Simulation summary

Q: What does HSE06 give for the fluorine–fluorine complex (Fᵢ–Fᵢ) in bixbyite indium sesquioxide (remark: F_i–F_i(+1) can rearrange into a lower defect; F_i–F_i can rearrange into a lower defect; shallow levels aren't counted)?
A: The q_max (most positive stable charge) is 1 e.